Compound  Case  Functional  Remark  Result
cleavage of the Si–Cl bond in Si(SiH3)3–Cl (a cluster model of halogen-etched silicon) by HF in aqueous solution  associative attack at 1 molar etchant, with 4 more water molecules included explicitly  r²SCAN-D4/SMD//B3LYP-D4  this method missed its lab check  maximum Gibbs energy rise from the reactants or any minimum to a later transition state at 25 °C 38.3 kJ mol⁻¹; per-bond log10 TST rate (rate in s⁻¹) for 1 M etchant at T = 25 °C 6.1
Si–O bond cleavage in Si(OH)3-OH by H2O in the aqueous phase  1 M etchant, no further explicit water, associative path  LC-ωPBE-D3(BJ)/SMD//B3LYP-D4  this method missed its lab check  maximum Gibbs energy rise from the reactants or any minimum to a later transition state at 25 °C 138.9 kJ mol⁻¹; log₁₀(k_TST/s⁻¹) per bond (pure H₂O, 25 °C) -11.5
aqueous-phase Si–N bond cleavage by H2O in the silicon nitride model cluster Si(OH)3-NHSiH3  neat H₂O, associative path, 6 added explicit H₂O  ωB97M-V/C-PCM//B3LYP-D4  this method missed its lab check; ωB97M-V's Si-N barriers are far below those from measured etch rates  maximum Gibbs energy rise from the reactants or any minimum to a later transition state at 25 °C 78.4 kJ mol⁻¹; log₁₀(k_TST/s⁻¹) per bond (pure H₂O, 25 °C) -0.9
Si-Si bond of SiHF-Si on an edge of an H-terminated ten-atom silicon cluster (a (100) surface model), oxidized by H2O2 in the presence of NH3 in water  +3 explicit H2O, [preassociated etchant] = 1 M, stepwise oxidation  r²SCAN-D4/SMD//B3LYP-D4  this method missed its lab check  maximum Gibbs energy rise from the reactants or any minimum to a later transition state at 25 °C 25.6 kJ mol⁻¹; log10(k_Eyring/s⁻¹) per bond at 25 °C with 1 mol/L pre-associated etchant 8.3
HF-induced splitting of Si(OH)F2-OSiH3 (SiO2 model cluster) at its Si–O bond under aqueous conditions  associative attack at 1 molar etchant, with 6 more water molecules included explicitly  r²SCAN-D4/SMD//B3LYP-D4  this method missed its lab check  maximum Gibbs energy rise from the reactants or any minimum to a later transition state at 25 °C 38.7 kJ mol⁻¹; per-bond log10 TST rate (rate in s⁻¹) for 1 M etchant at T = 25 °C 6.0
the aqueous cleavage of the Si-Si bond of SiH3-SiH3 (a cluster model of silicon) by HF  6 further explicit waters, etchant at 1 mol/L, an alternative to the lowest path found, associative path  r²SCAN-D4/SMD//B3LYP-D4  this method missed its lab check; rough, as a constrained structure stands in for a saddle  maximum Gibbs energy rise from the reactants or any minimum to a later transition state at 25 °C 113.2 kJ mol⁻¹
the aqueous oxidation of the Si-Si bond of SiF3-SiH2F (a cluster model of silicon) by HO2⁻  3 further explicit waters, etchant at 1 mol/L, multistep oxidation  r²SCAN-D4/SMD//B3LYP-D4  this method missed its lab check  maximum Gibbs energy rise from the reactants or any minimum to a later transition state at 25 °C 40.2 kJ mol⁻¹; per-bond log10 TST rate (rate in s⁻¹) for 1 M etchant at T = 25 °C 5.8
the aqueous cleavage of the Si-N bond of Si(NH2)(OH)2-NH2 (a cluster model of silicon nitride) by H3PO4 with H3O⁺  3 further explicit waters, etchant at 1 mol/L, its parts already together, associative path  PBE0-D3(BJ)/SMD//B3LYP-D4  this method missed its lab check; ωB97M-V's Si-N barriers are far below those from measured etch rates  maximum Gibbs energy rise from the reactants or any minimum to a later transition state at 25 °C 34.3 kJ mol⁻¹; log10(k_Eyring/s⁻¹) per bond at 25 °C with 1 mol/L pre-associated etchant 6.8